La2Hf2O7 (110) [Fd-3m] on a Ba2ZrS4 (110) [I4/mmm] substrate by r2SCAN+rVV10 with HSE06 band edges => Ev(La2Hf2O7) - Ev(Ba2ZrS4) -1.40 eV, Ec(La2Hf2O7) - Ec(Ba2ZrS4) 3.14 eV
MnO (100) [Fm-3m] on an InGaAs2 (100) [P-4m2] [zincblende (110)] substrate by r2SCAN+rVV10 with HSE06 band edges => Ev(MnO) - Ev(InGaAs2) -0.44 eV, Ec(MnO) - Ec(InGaAs2) 2.01 eV
CdSiAs2 (110) [I-42d] on a GaAs (110) [F-43m] substrate by r2SCAN+rVV10 with dielectric-dependent hybrid r2SCAN band edges (remark: not checked against measurements) => Ev(CdSiAs2) - Ev(GaAs) -0.18 eV, Ec(CdSiAs2) - Ec(GaAs) 0.02 eV
CaMoO4 (001) [I41/a] on a HfO2 (110) [Fm-3m] substrate by r2SCAN+rVV10 with HSE06 band edges => Ev(CaMoO4) - Ev(HfO2) -1.53 eV, Ec(CaMoO4) - Ec(HfO2) -2.14 eV
Pb2O3 (100) [P21/c] on a PbTe (110) [Fm-3m] substrate by r2SCAN+rVV10 with HSE06 band edges => Ev(Pb2O3) - Ev(PbTe) -1.95 eV
P-4m2 AlInP2(112) [zincblende (110)] on I-42d MgGeAs2(110) by r2SCAN+rVV10 with dielectric-dependent hybrid r2SCAN band edges (remark: not checked against measurements) => Ev(AlInP2) - Ev(MgGeAs2) -0.32 eV, Ec(AlInP2) - Ec(MgGeAs2) 0.36 eV
GaP (110) [F-43m] on a SiGe (110) [F-43m] substrate by r2SCAN+rVV10 (remark: not checked against measurements) => Ev(GaP) - Ev(SiGe) -0.77 eV, Ec(GaP) - Ec(SiGe) 0.32 eV
I-42d ZnSnAs2(100) on I-42d MgGeP2(001) by HSE06 (remark: not checked against measurements) => Ev(ZnSnAs2) - Ev(MgGeP2) 0.77 eV, Ec(ZnSnAs2) - Ec(MgGeP2) -0.65 eV
P-43m Cu3VS4(110) on R-3 MgPdF6(01-12) by r2SCAN+rVV10 with HSE06 band edges => Ev(Cu3VS4) - Ev(MgPdF6) 3.01 eV, Ec(Cu3VS4) - Ec(MgPdF6) 0.78 eV
Cu2WS4 (001) [I-42m] on a RuS2 (100) [Pa-3] substrate by r2SCAN+rVV10 with HSE06 band edges => Ev(Cu2WS4) - Ev(RuS2) -0.24 eV, Ec(Cu2WS4) - Ec(RuS2) 0.31 eV
Ba2Bi2O5 (100) [P21/c] on a SiSe2 (110) [Ibam] substrate by r2SCAN+rVV10 with HSE06 band edges => Ev(Ba2Bi2O5) - Ev(SiSe2) 0.80 eV, Ec(Ba2Bi2O5) - Ec(SiSe2) 0.88 eV
AlF3 (10-14) [R-3c] on a PbS (110) [Fm-3m] substrate by r2SCAN+rVV10 with HSE06 band edges => Ev(AlF3) - Ev(PbS) -6.88 eV
I41/a SrWO4(001) on Cmcm InPO4(011) by r2SCAN+rVV10 with HSE06 band edges => Ev(SrWO4) - Ev(InPO4) -0.03 eV, Ec(SrWO4) - Ec(InPO4) 1.39 eV
CaF2 (110) [Fm-3m] on a ZnTe (110) [F-43m] substrate by r2SCAN+rVV10 with HSE06 band edges => Ev(CaF2) - Ev(ZnTe) -4.38 eV, Ec(CaF2) - Ec(ZnTe) 3.08 eV
SiO2 (001) [P41212] on a Zr3GeO8 (001) [I-42m] substrate by r2SCAN+rVV10 with HSE06 band edges => Ev(SiO2) - Ev(Zr3GeO8) -0.86 eV, Ec(SiO2) - Ec(Zr3GeO8) 0.98 eV
CuInTe2 (103) [I-42d] on an AgInSe2 (103) [I-42d] substrate by r2SCAN+rVV10 with HSE06 band edges (remark: not checked against measurements) => Ev(CuInTe2) - Ev(AgInSe2) 0.62 eV, Ec(CuInTe2) - Ec(AgInSe2) 0.57 eV
HfO2 (001) [Pbca] on a ZnO (10-10) [P63mc] substrate by r2SCAN+rVV10 with HSE06 band edges => Ev(HfO2) - Ev(ZnO) -1.70 eV, Ec(HfO2) - Ec(ZnO) 1.79 eV; vs experiment: the interface of HfO2 with ZnO: conduction band offset = 2.29 eV (HfO2's edge is the higher)
Immm Sr2PdO3(001) on P63/mmc YSF(0001) by r2SCAN+rVV10 with HSE06 band edges => Ev(Sr2PdO3) - Ev(YSF) 0.24 eV, Ec(Sr2PdO3) - Ec(YSF) -1.26 eV
Cu3TaSe4 (110) [P-43m] on a Rb2PtC2 (10-10) [P-3m1] substrate by r2SCAN+rVV10 with HSE06 band edges => Ev(Cu3TaSe4) - Ev(Rb2PtC2) -1.47 eV, Ec(Cu3TaSe4) - Ec(Rb2PtC2) -0.56 eV
MgO (100) [Fm-3m] on a SrO (100) [Fm-3m] substrate by r2SCAN+rVV10 with HSE06 band edges => Ev(MgO) - Ev(SrO) -0.55 eV, Ec(MgO) - Ec(SrO) 1.37 eV
MgSiAs2 (001) [I-42d] on an AlInP2 (001) [P-4m2] [zincblende (100)] substrate, coincidence cell 3 by r2SCAN+rVV10 with dielectric-dependent hybrid r2SCAN band edges (remark: not checked against measurements) => Ev(MgSiAs2) - Ev(AlInP2) 0.36 eV, Ec(MgSiAs2) - Ec(AlInP2) -0.04 eV
YScO3 (001) [Pnma] on a PrScO3 (100) [Pnma] substrate by r2SCAN+rVV10 with HSE06 band edges (remark: 4f levels left out) => Ev(YScO3) - Ev(PrScO3) 0.24 eV, Ec(YScO3) - Ec(PrScO3) 0.48 eV
GeAsSe (001) [Pnna] on a CsAuCl3 (001) [I4/mmm] substrate by r2SCAN+rVV10 with HSE06 band edges => Ev(GeAsSe) - Ev(CsAuCl3) -0.75 eV, Ec(GeAsSe) - Ec(CsAuCl3) 0.68 eV
ZnTe (110) [F-43m] on a ZnF2 (110) [P42/mnm] substrate by r2SCAN+rVV10 with HSE06 band edges => Ev(ZnTe) - Ev(ZnF2) 4.57 eV, Ec(ZnTe) - Ec(ZnF2) 0.45 eV
P-4m2 InGaAs2(112) [zincblende (110)] on I-42d CuGaTe2(110), fit 2 by r2SCAN+rVV10 with HSE06 band edges (remark: not checked against measurements) => Ev(InGaAs2) - Ev(CuGaTe2) -0.14 eV, Ec(InGaAs2) - Ec(CuGaTe2) -0.78 eV
Na2HgO2 (001) [I4/mmm] on a Ba2HfS4 (001) [I4/mmm] substrate by r2SCAN+rVV10 with HSE06 band edges => Ev(Na2HgO2) - Ev(Ba2HfS4) -0.96 eV, Ec(Na2HgO2) - Ec(Ba2HfS4) 0.21 eV
R-3m Ge4As2Te7(0001) on Fm-3m ZrO2(111) by r2SCAN+rVV10 with HSE06 band edges => Ev(Ge4As2Te7) - Ev(ZrO2) 3.22 eV, Ec(Ge4As2Te7) - Ec(ZrO2) -1.61 eV
AlInP2 (112) [P-4m2] [zincblende (110)] on an AgScO2 (0001) [R-3m] substrate by r2SCAN+rVV10 with HSE06 band edges => Ev(AlInP2) - Ev(AgScO2) 1.14 eV, Ec(AlInP2) - Ec(AgScO2) -0.20 eV
HfS3 (001) [P21/m] on an YF3 (010) [Pnma] substrate by r2SCAN+rVV10 with HSE06 band edges => Ev(HfS3) - Ev(YF3) 3.89 eV, Ec(HfS3) - Ec(YF3) -4.48 eV
CuInTe2 (001) [I-42d] on a MgSe (100) [Fm-3m] substrate by r2SCAN+rVV10 with HSE06 band edges => Ev(CuInTe2) - Ev(MgSe) 0.19 eV, Ec(CuInTe2) - Ec(MgSe) -1.51 eV
Si (110) [Fd-3m] on an AlGaN2 (100) [Pmc21] [wurtzite (11-20)] substrate by r2SCAN+rVV10 with HSE06 band edges => Ev(Si) - Ev(AlGaN2) 2.17 eV, Ec(Si) - Ec(AlGaN2) -1.10 eV
Mg2SiO4 (010) [Pnma] on a Sc2O3 (100) [Ia-3] substrate by r2SCAN+rVV10 with HSE06 band edges => Ev(Mg2SiO4) - Ev(Sc2O3) -1.00 eV, Ec(Mg2SiO4) - Ec(Sc2O3) 0.09 eV